First-principles data

formula, space group, case, method, remark, result
potassium tantalum oxide KTaO₃, Pm3̄m, -, PBE, doubtful, directionally averaged hole effective mass (harmonic mean) 1.514 m0
sodium silver fluoride Na₅AgF₆, P2/m, "[100] axis strained by +2.4%, remaining dimensions unchanged", PBE+D3, doubtful, directionally averaged hole effective mass (harmonic mean) 9.335 m0
Al₅C₃N, P6₃/mmc, [0001] axis strained uniaxially by +2%, PBE, -, directionally averaged hole effective mass (harmonic mean) 0.675 m0; strain energy 3.865 meV atom⁻¹; uniaxial tensile stress (negative in compression) 5.356 GPa
ordered AlSe₀.₆₂₅S₀.₃₇₅, Pm, -, GLLB-SC, -, directionally averaged hole effective mass (harmonic mean) 0.566 m0
K4Cl3Br, R-3m, +3% biaxial strain in the (0001) plane, WC, -, directionally averaged hole effective mass (harmonic mean) 2.400 m0
ordered Zn₀.₅Mg₀.₅Se₀.₅Te₀.₅, P3m1, -, r2SCAN, -, directionally averaged hole effective mass (harmonic mean) 0.442 m0
PbSi4C5, I-4, -, LDA, -, directionally averaged hole effective mass (harmonic mean) 0.511 m0
lanthanum gallium oxide LaGaO₃, Imma, "[001] axis strained by +1.5%, remaining dimensions unchanged", PBE+D3, doubtful, directionally averaged hole effective mass (harmonic mean) 1.525 m0
ordered Sn₀.₅Ge₀.₅Se₀.₅Te₀.₅, Pmc2₁, -, rev-vdW-DF2, doubtful: the gap is so narrow that the bands may be inverted, directionally averaged hole effective mass (harmonic mean) 0.180 m0
ordered Al₀.₅In₀.₅N, P4̄m2, using the AlGaN₂ cell parameters, PW91, -, directionally averaged hole effective mass (harmonic mean) 0.459 m0
lanthanum scandium aluminum oxide La₂ScAlO₆, I4/m, at a pressure of 4 GPa, PBEsol, -, directionally averaged hole effective mass (harmonic mean) 0.949 m0
Sc₂GaBN₄, P3m1, -, SCAN, -, directionally averaged hole effective mass (harmonic mean) 0.611 m0